Calculated properties

With DFT (LDA), we obtain for orthorhombic HKPd(100) [#63] (8.2 Å film) (remark: doubtful: it includes the strain energy of another functional's geometry) a surface energy of 0.4 J m-2.
With r2SCAN+SOC, we obtain for Pb substituting for In (site 1 of 2) in Mg12AuIn3 [P4/mmm] (1 in 6) an electronic density of states near the Fermi level (within about 0.4 eV) of 0.390 states/eV per atom.
With vdW-DF3-opt2, we obtain for the (110) surface of LaNiAu2 [Cmcm] (11.5 Å film) (remark: doubtful: it includes the strain energy of another functional's geometry) a surface energy of 1.4 J m-2.
With DFT (r2SCAN), we obtain for cubic Ni2ScZr [#225] an electronic density of states near the Fermi level (within about 0.2 eV) of 0.805 states/eV per atom and an average band velocity magnitude at E_F of 4.139 10⁵ m/s.
Calculations on monoclinic Al6Co3Cu2Ir3 [#6] with DFT (PBEsol) yield a formation enthalpy of -0.2 eV per atom.
With DFT (LDA), we obtain for neutral interstitial Mo (Mo(i)) in hexagonal Mo3S6Te2W [#187] (36-atom cell) (remark: doubtful: the cells may differ in a second way, such as a distortion that only some of them made, so their differences needn't come from the stated change) a total spin moment m_s of the cell of 0.455 μB and a maximum spin magnetic moment on a single atom of 0.121 μB.
With DFT (r2SCAN), we obtain for Mg substituting for Sc (site 1 of 3) in Sc3ZrGe2C2 [P3m1] (1 in 12) an electronic density of states near the Fermi level (within about 0.4 eV) of 0.277 states/eV per atom.
Calculations on orthorhombic Co5IrV6 [#71] with DFT (r2SCAN) yield an electronic density of states near the Fermi level (within about 0.4 eV) of 0.725 states/eV per atom, a degree of spin polarisation around E_F of 68.92 % and a maximum spin magnetic moment on a single atom of 1.567 μB.
Calculations on the neutral vacancy (V(Ir)) (site 2 of 2) in monoclinic Ir [#12] (27-atom cell, from the pure elements) with DFT (PBEsol) yield a formation enthalpy of 1.8 eV.
Calculations on vanadium incorporated on the Nb sublattice in trigonal CNbTa [#156] (16.7% V) with DFT (r2SCAN) yield an electronic density of states near the Fermi level (within about 0.4 eV) of 0.324 states/eV per atom.
Calculations on Ti incorporated on the Hf sublattice (Ti(Hf)) in tetragonal Hf4Mn [#87] (1 in 20) with DFT (PBEsol) yield a substitution energy of 0.0 eV.
Calculations on tetragonal Cr6MoTi4W [#139] with BEEF-vdW yield an average volume per atom of 14 Å^3/atom.
Calculations on a sheet of YBr3 [R-3] (4 layers) with HISS yield a conduction-band effective mass of 1.05 m_e.
Calculations on a neutral C-site vacancy (V(C)) in trigonal Au3C6KN6Ni [#149] (34-atom cell, from the pure elements) with r2SCAN+rVV10 (remark: doubtful: it includes the strain energy of another functional's geometry) yield a formation enthalpy of 3.1 eV.
With DFT (LDA), we obtain for Pb incorporated on the In sublattice (Pb(In)) in tetragonal AlAs5Ga2In2 [#119] (1 in 6) a calculated E_LUMO − E_HOMO of 0.000 eV.
Calculations on a neutral Ga vacancy in Ba2GaBi5 [I4mm] (32-atom cell, from the pure elements) with DFT (r2SCAN) (remark: doubtful: it includes the strain energy of another functional's geometry) yield a formation enthalpy of -0.1 eV.
With DFT (PBEsol), we obtain for the (001) surface of U2RhC2 [I4/mmm] (6.2 Å film) an electronic density of states near the Fermi level (within about 0.2 eV) of 1.807 states/eV per atom, a degree of spin polarisation around E_F of 65.49 % and a maximum spin magnetic moment on a single atom of 0.962 μB.
Calculations on Re incorporated on the Zr sublattice (Re(Zr)) in hexagonal OZr3 [#182] (1 in 18) with DFT (PBEsol) yield an electronic density of states near the Fermi level (within about 0.4 eV) of 0.670 states/eV per atom.
Calculations on the (11-20) surface of CdZn3Se2Te2 [P3m1] (10.5 Å film) with r2SCAN+D3(BJ)-ATM yield a valence band maximum below the vacuum level of 5.5 eV.
With hybrid DFT (HSE06), we obtain for Ta incorporated on the vanadium sublattice (Ta(V)) in rhombohedral CrV3Zr2 [#166] (1 in 12) an electronic density of states near the Fermi level (within about 0.4 eV) of 0.806 states/eV per atom.
With PBE0-1/3, we obtain for Y incorporated on the Ca sublattice (Y(Ca)) in rhombohedral CaCl3Li [#161] (1 in 6) a calculated width of the largest electronic gap close to E_F of 5.932 eV, a calculated E_LUMO − E_HOMO of 2.527 eV, a total spin moment m_s of the cell of 1 μB and a maximum spin magnetic moment on a single atom of 0.538 μB.
Calculations on F substituting for S (next to 2 Hf and 1 Sb) in a sheet of HfSbS4 (1 in 24) with r2SCAN+SOC (remark: doubtful: it includes the strain energy of another functional's geometry) yield a substitution energy of -3.2 eV.
With r2SCAN+rVV10, we obtain for a neutral Te-site vacancy (V(Te)) (site 2 of 10) in monoclinic Ta4Te10W [#8] (45-atom cell) an avg. 1NN radial relaxation around the defect (+ outward, − inward) of 0.547 Å and a max. displacement of host atoms of 1.736 Å.
Calculations on Si incorporated on the Sb sublattice (Si(Sb)) in trigonal Mn2Sb2Sr [#164] (1 in 12) with DFT (PBEsol) (remark: doubtful) yield a total spin moment m_s of the cell of 0.111 μB and a maximum spin magnetic moment on a single atom of 3.783 μB.